formula, space group, method, result
CdScIO₆, "P3̄1c, no. 163", r²SCAN, energy above the hull (EAH) 0.0 meV/atom; cohesive energy 4.15 eV atom⁻¹; density 5.50 g/cm³; formation energy per atom including spin-orbit coupling -1.539 eV atom⁻¹
BiMnS₂Cl, "Pnma, no. 62", r²SCAN, bulk/shear modulus ratio 1.65; v_l 3.74 km/s; v_t 2.16 km/s; Debye velocity 2.40 km/s; Debye temperature 253 K; minimum phonon thermal conductivity 0.56 W/m·K
CsK₂TeF, "P4/mmm, no. 123", HSE06, calculated minimum direct band gap 2.89 eV; calculated E_g^SOC 2.62 eV; calculated E_g^dir (with SOC) 2.62 eV
Tl₆Fe₃Cl₁₄, "P1, no. 1", r2SCAN+U+rVV10, calculated minimum direct band gap 1.22 eV; calculated E_g^SOC 1.24 eV
Sr₂YS₃, "P3̄m1, no. 164", r²SCAN, first-neighbor distance r(Y–S) 2.82 angstrom; first-neighbor distance r(Sr–S) 2.96 angstrom
Na₃NpHf₂N₆, "C2/m, no. 12", HSE06, calculated bandgap energy 1.97 eV
CsLiRe₂O₈, "P3̄m1, no. 164", r²SCAN, V_zz(Cs) -7.60 ×10²¹ V/m²; EFG asymmetry parameter η at the Cs site 0.00; Cs NQCC (absolute value) 0.631 MHz; frequency of the uppermost Cs NQR line 0.135 MHz; V_zz(Li) 0.011 ×10²¹ V/m²; EFG asymmetry parameter η at the Li site 0.00
AgScS₂, "P3̄m1, no. 164", r²SCAN, "electron occupation of the 4d subshell per silver atom 9.8; silver 4d band centre (filled states only, valence band top at zero) -3.19 eV; electron occupation of the 3d subshell per scandium atom 1.7; electron occupation of the 3p subshell per sulfur atom 4.9; sulfur 3p band centre (filled states only, valence band top at zero) -2.90 eV"
Ca3MgSi2O8, P21/c, r2SCAN shifted to the HSE06 gap, photon energy hν at the 1 per micron onset of direct absorption 7.24 eV; calculated optical absorption onset relative to E_g 0.43 eV; photon energy hν at the 10 per micron onset of direct absorption 7.80 eV; direct absorption coefficient at 589 nm 0.00 per μm; η_max of an ideal 0.5 μm thick solar cell (direct transitions only) 0.0 %
Zr₂AgZn, "P4/mmm, no. 123", r²SCAN, 400–700 nm absorption cross section per volume of a sphere in water in the small-particle limit 20 μm²/μm³; 700–1350 nm absorption cross section per volume of a sphere in water in the small-particle limit 5.2 μm²/μm³
Ti₂Rh₂SbAs, "Pm, no. 6", r2SCAN shifted to the HSE06 gap, calculated optical absorption onset relative to E_g 0.60 eV; photon energy hν at the 10 per micron onset of direct absorption 2.52 eV; direct absorption coefficient at 589 nm 1.0 per μm; η_max of an ideal 0.5 μm thick solar cell (direct transitions only) 15.4 %
Ba3SrCa4, Pmn21, r²SCAN, net magnetic moment μ 0.01 μB/atom